Computed values

Compound & Space group & System & Theory & Remark & Result & experiment \\
\hline
BaSrTi2O6 & Fm-3m & - & rSCAN & doubtful & directional harmonic mean hole mass ⟨1/m$_{h}$*⟩⁻¹ 1.175 m_e & - \\
ordered Hf$_{0.25}$Zr$_{0.75}$O$_{2}$ & Pmm2 & -0.8% strain applied along the [010] axis & RPBE & doubtful & directional harmonic mean hole mass ⟨1/m$_{h}$*⟩⁻¹ 1.232 m_e & - \\
ordered Mg$_{0.5}$Zn$_{0.5}$O & R3m & under an applied pressure of 2 GPa & DFT (PBEsol) & - & directional harmonic mean hole mass ⟨1/m$_{h}$*⟩⁻¹ 0.783 m_e & - \\
ordered Sn$_{0.5}$Ge$_{0.5}$O$_{2}$ & P321 & - & DFT (PBEsol) & - & directional harmonic mean hole mass ⟨1/m$_{h}$*⟩⁻¹ 1.658 m_e & - \\
HfZr3S8 & P-43m & - & DFT (PBEsol) & doubtful & directional harmonic mean hole mass ⟨1/m$_{h}$*⟩⁻¹ 0.661 m_e & - \\
Sc$_{2}$In$_{3}$GaN$_{6}$ & Cm & - & DFT (PBE) & doubtful & directional harmonic mean hole mass ⟨1/m$_{h}$*⟩⁻¹ 0.495 m_e & - \\
ordered Mg$_{0.25}$Zn$_{0.75}$O & Cc & -3% biaxial strain parallel to (001), zero out-of-plane strain & r2SCAN meta-GGA & - & directional harmonic mean hole mass ⟨1/m$_{h}$*⟩⁻¹ 0.842 m_e; E$_{strain}$ 22.30 meV/atom; average in-plane normal stress (+ tensile, − compressive) -10.43 GPa & - \\
TiO$_{2}$(B) & - & +3.6% strain applied along the [010] axis & DFT (PBEsol) & - & directional harmonic mean hole mass ⟨1/m$_{h}$*⟩⁻¹ 3.325 m_e & unstrained TiO2 (anatase, I41/amd): hole mass = 0.8 m_e \\
ordered SrBr$_{1.5}$I$_{0.5}$ & P$\bar{6}$m2 & - & DFT (PBEsol) & - & directional harmonic mean hole mass ⟨1/m$_{h}$*⟩⁻¹ 2.743 m_e & - \\
alpha-Li$_{3}$N & - & ε$_{biax}$ = +0.5% in the (0001) plane & DFT (PBEsol) & - & directional harmonic mean hole mass ⟨1/m$_{h}$*⟩⁻¹ 1.348 m_e; E$_{strain}$ 0.085 meV/atom; average in-plane normal stress (+ tensile, − compressive) 0.782 GPa & - \\
Zn$_{3}$S$_{2}$Se & P3m1 & ε$_{biax}$ = +4.5% in the (0001) plane & r2SCAN meta-GGA & - & directional harmonic mean hole mass ⟨1/m$_{h}$*⟩⁻¹ 0.417 m_e; E$_{strain}$ 35.45 meV/atom; average in-plane normal stress (+ tensile, − compressive) 5.849 GPa & - \\
MgMnO$_{2}$ & Cm & - & SCAN & not the ground state & directional harmonic mean hole mass ⟨1/m$_{h}$*⟩⁻¹ 2.576 m_e; largest atomic spin magnetic moment 4.484 Bohr magnetons & - \\